First-principles data

Crystal; Space group; System; Method; Remark; Bader charge [e]; Shortest Ta-N distance [Å]; Atomic magnetic moment [μB]
TaN; P-6m2; (11-20) surface, WC-type structure, 16.1 Å slab, with a stepped cut in a cell of 2.88 × 10.17 Å, on one of the slab's two faces, for the Ta atom 0.29 Å below the outermost atom; r2SCAN; r2SCAN probably overstates the clean faces' magnetism; 1.79; 1.995; 0.00